DFT results

Crystal & System & Method & Remark & Quadrupole coupling C_Q of ¹⁷O [MHz] & Field-gradient asymmetry η \\
\hline
reduced-density amorphous InGaZnO4 (ρ = 4.75 g cm⁻³) & O atom (bonded to 2 In, 1 Ga and 1 Zn; 3.05 Å from the defect) at an O vacancy holding one H (charge -1; as H on metal; the missing O was bonded to 2 In and 1 Ga; nearest metals Ga at 1.7 Å, In at 2.6 Å, Ga at 3.2 Å, Zn at 3.3 Å and In at 3.5 Å) & DFT-r2SCAN & such values missed their lab check; a learned potential made the glass; it may ionize in a larger cell; metals trap two of the electrons, and in HSE06 such forms are almost never as stable as charge +1 & -1.83 & 0.60 \\